First-principles data

- θ-CuAl₂ (101)[010] STGB containing Ru substituted for Al, 1.08 at/nm² of solute: RPBE (remark: not checked against measurements; a lower structure of the clean boundary exists) segregation energy from the same sort of site in bulk CuAl2 (negative if bound) (most stable site) -0.68 eV